Task: estimate the HSE06 hybrid DFT result for Pd on Al's site in wurtzite AlN in P63mc (charge -1, spin 1, about Cs symmetry, nucleus: Al with 4 N at 1.85 to 1.91 Å, 3.09 Å from the atom with the most spin, mean of 2 alike) (remark: the isotropic part lacks core polarization).
Answer: isotropic hyperfine parameter a for ²⁷Al -3.56 MHz and ²⁷Al anisotropic hyperfine constant b (A∥ = a + 2b) 0.43 MHz

Q: What does r²SCAN on HSE06 geometries give for a Ta atom occupying an Al lattice site (Ta_Al) in corundum (Al2O3) (charge -1, spin 3/2, about C3 symmetry, nucleus: Al with 6 O at 1.87 to 1.99 Å, 2.69 Å from the atom with the most spin) (remark: the isotropic part lacks core polarization)?
A: The isotropic hyperfine parameter a for ²⁷Al is -2.09 MHz and the ²⁷Al anisotropic hyperfine constant b (A∥ = a + 2b) is 1.13 MHz.